- amorphous InGaZnO4 (cooled at 270 K/ps), O atom (bonded to 1 In, 1 Ga and 1 Zn; to 2 In, 1 Ga and 1 Zn without the defect; 3.05 Å from the defect) at interstitial H (charge -1; as a hydroxyl; nearest metals Ga at 2.2 Å, In at 2.6 Å, In at 2.6 Å, Zn at 2.9 Å and In at 3.4 Å): r2SCAN (remark: not checked against measurements; a learned potential made the glass; it may ionize in a larger cell; metals trap two of the electrons, and in HSE06 such forms are almost never as stable as charge +1; without the cell's charged background, about 0.2 eV higher per unit of positive charge; with the core hole its sign may differ) initial-state ΔBE(O 1s) vs. the O mean in the defect-free film -0.27 eV, O 1s binding energy shift in the initial-state approximation, relative to the same atom without the defect -0.77 eV